DFT results

Nb4CuAg (space group P4mm, No. 99)
functional: LDA
remark: doubtful: it includes the strain energy of another functional's geometry
ΔE_mix vs. P4/nmm Nb2Cu and P4/nmm Nb2Ag: 6.295 meV per atom